Simulation summary

gaseous Ir(iPr-amd)(C2H4)⁺, cation of: (N,N'-diisopropylacetamidinato)(ethylene)iridium by ωB97M-V//ωB97X-D3(BJ) → lowest-energy spin multiplicity 2
gaseous GaMe(NMe2)2, name: bis(dimethylamido)(methyl)gallium by binary-encounter-Bethe (BEB) theory on G0W0 levels//ωB97X-D3(BJ) (remark: this method missed its lab check) → peak total electron-impact ionisation cross-section 23.9 Å²
4H-SiC [P63mc], N on C's site next to O on C's site, 4H polytype, charge -1, on the C site with 4 Si at 1.89 Å and the C site with 4 Si at 1.88 to 1.90 Å by r2SCAN (remark: such values missed their lab check) → C 1s initial-state CLS (binding-energy scale, perfect-crystal reference) of one atom at a distance of 2.6 Å from the defect centre -0.67 eV, C 1s initial-state CLS (binding-energy scale, perfect-crystal reference) of one atom at a distance of 2.8 Å from the defect centre -0.62 eV, C 1s initial-state CLS (binding-energy scale, perfect-crystal reference) of one atom at a distance of 3.3 Å from the defect centre -0.38 eV, C 1s initial-state CLS (binding-energy scale, perfect-crystal reference) of one atom at a distance of 4.0 Å from the defect centre -0.44 eV, C 1s initial-state CLS (binding-energy scale, perfect-crystal reference) of one atom at a distance of 4.1 Å from the defect centre -0.59 eV, C 1s initial-state CLS (binding-energy scale, perfect-crystal reference) of one atom at a distance of 4.2 Å from the defect centre -0.38 eV
an N dangling bond (backed by three Ga) with added H near the interface of Si3N4 on the polar faces of GaN, 1.1 Å into the GaN from interface 2, the N face, (000-1), of GaN against Si3N4 by HISS (remark: one site in one model; a lower structure may be missing; not checked against measurements) → passivation reaction energy relative to H2 molecules, with the Fermi level at GaN midgap (negative if exothermic) -2.46 eV
hydroxylated α-Al2O3(0001) surface with 5.1 terminal and 5.1 bridging OH groups per nm², surface O atom (bonded to 2 H and Al; donating an H bond to O; 0.2 Å below the adsorbate-free surface's top heavy atom) beside intact adsorbed HfCl4, adsorbate coverage of 0.73 per nm² by r2SCAN+rVV10 (remark: a bond of the surface opens) → min. O-H bond distance 0.96 angstrom, maximum O–H bond length 1.03 angstrom, bond length d(O-Al) 1.85 angstrom, H···O hydrogen-bond length (as donor) 1.58 angstrom
a-InGaZnO4 (low density, 5.24 g/cc), O atom (bonded to 2 In and 1 Ga; 3.15 Å from the defect) at an O vacancy (charge +2; the missing O was bonded to 1 In and 2 Ga; nearest metals Ga at 2.0 Å, In at 2.6 Å, Zn at 2.8 Å, Ga at 2.8 Å and Ga at 3.2 Å) by r2SCAN (remark: such values missed their lab check; a learned potential made the glass; includes a lasting rearrangement of the glass) → ¹⁷O QCC (C_Q) 4.33 MHz, electric field gradient asymmetry parameter 0.21
aqueous cleavage of the Si-O bond of SiF-O at a corner of the cube Si8O12, whose other corners bear H (a cluster model of SiO2) by acid hydrolysis with H3O⁺, 1 M etchant, 3 more waters treated explicitly, associative channel by LC-ωPBE-D3(BJ)/SMD//B3LYP-D4 (remark: this method missed its lab check; probably too high, as the hydronium must stay beside the bond) → Δ‡G at 25 °C (greatest increase from the reactants or any preceding local minimum) 106.1 kJ mol⁻¹, log10 k (Eyring, per bond, k in s⁻¹, 25 °C, 1 M etchant) -5.8
θ-CuAl2 (112)[1-10] symmetric tilt grain boundary with W replacing Al, solute concentration per unit boundary area: 1.21 nm⁻² by PBEsol (remark: not checked against measurements; may include another fault beside the boundary; a lower structure may exist) → most-stable-site segregation energy, bulk CuAl2 same-site reference, negative when bound -0.65 eV